First-principles data

crystal & space group & method & result \\
\hline
titanium pyrophosphate & C2/c & r2SCAN & hole effective mass mh* at 7° to the [101̄] axis 4.5 m₀; hole mass along the b-axis 4.8 m₀; hole effective mass mh* at 11° to the [101] axis 11 m₀ \\
BaMg(CO3)2 & R-3 & r2SCAN & ab-plane hole mass 1.8 m₀; mh* (∥ c) 41 m₀ \\
Ca₂ZrTiSi₂O₁₀ & P1̄ & r2SCAN & hole effective mass mh* at 5° to the [111] axis 2.2 m₀; hole effective mass mh* at 20° to the [111̄] axis 3.5 m₀; hole effective mass mh* at 17° to the [11̄0] axis 9.7 m₀ \\
C₆H₁₇BClN & P2₁ & r2SCAN+rVV10 & hole mass along the b-axis 4.4 m₀ \\
Sr₅Ta₄O₁₅ & P3̄m1 & r2SCAN & ab-plane hole mass 1.6 m₀; mh* (∥ c) 15 m₀ \\
C₂₈H₂₀CuN₆O₈S₂ & P1̄ & r2SCAN+rVV10 & mh at 8° to [100] 15 m₀; mh* (8° from b*) 16 m₀ \\
GaIF & P1̄ & r2SCAN+rVV10 & hole effective mass at 5° from the b axis 0.65 m₀; hole mass 19° off the bc-plane normal 4.6 m₀; effective mass of holes at 16° to the ab-plane normal 9.7 m₀ \\
copper germanate & R3̄ & r2SCAN & ab-plane hole mass 36 m₀; mh* (∥ c) 18 m₀ \\
Na₆OSe₂ & P3̄m1 & r2SCAN & ab-plane hole mass 1.6 m₀; mh* (∥ c) 2.9 m₀ \\
MgTiF6 & R-3 & r2SCAN & ab-plane hole mass 7.7 m₀; mh* (∥ c) 6.2 m₀ \\
SrMg₃₀MnO₃₂ & P4/mmm & r2SCAN+U & ab-plane hole mass 26 m₀ \\
MnCmO₄ & I4₁/amd & r2SCAN+U & ab-plane hole mass 8.4 m₀; mh* (∥ c) 1.7 m₀ \\
Sm₂SnS₅ & Pbam & r2SCAN & a-axis hole effective mass 0.63 m₀; mh* (∥ c) 1.3 m₀; hole mass along the b-axis 1.6 m₀ \\
Rb₄TlCl₅ & I4/m & r2SCAN+rVV10 & ab-plane hole mass 42 m₀; mh* (∥ c) 0.45 m₀ \\
Na₂ScSbS₄ & Imma & r2SCAN & mh* (∥ c) 0.35 m₀; a-axis hole effective mass 0.72 m₀; hole mass along the b-axis 1.1 m₀ \\
BaEu(OH)₂Cl₂ & P3m1 & r2SCAN & ab-plane hole mass 34 m₀ \\